Calculated properties

r²SCAN+rVV10, averaged at 300 K gives KHg(NO3)Cl2 [#194] a mean hole effective mass mh* of 32.61 mₑ.
r²SCANh gives AgIn2SbTe2 [#119] a computed lowest direct bandgap of 0.57 eV, a mass density of 5.77 g cm⁻³ and a decomposition energy (negative if stable) of 9 meV per atom.